DFT results

[GGA-PBEsol] RuNiGe4 (space group R-3m, rhombohedral): volume per atom = 15.9 A^3/atom
[PW91] NaSn3 (space group Pm-3m), +1.2% uniaxial strain along [001] (remark: doubtful): mean magnitude of the group velocity on the Fermi surface = 7.006 10⁵ m/s
[PET-OMAD-S (machine-learned potential)] InGa2Sb3 (space group P3m1, trigonal): volume per atom = 30.5 A^3/atom
[GGA-PBE] CdSnO2 (space group P21/m, monoclinic), P = 2 GPa: directionally averaged hole effective mass (harmonic mean) = 0.879 m₀
[r²SCAN] GeFCl (space group P4/nmm) (remark: doubtful): cell length c = 7.547 Å
[HSE06@PBE] Zn2SSe (space group P63mc, hexagonal), (0001) plane strained biaxially by +1%: calculated minimum direct energy gap = 2.354 eV
[GGA-PBE] ZB InP: directionally averaged hole effective mass (harmonic mean) = 0.090 m₀ [experiment: hole mass = 0.4 m_e (298 K)]
[Stillinger-Weber (force field)] Zn3SeTe2 (space group Imm2, orthorhombic) (remark: without LO-TO splitting): ω_max(Γ) = 311 cm-1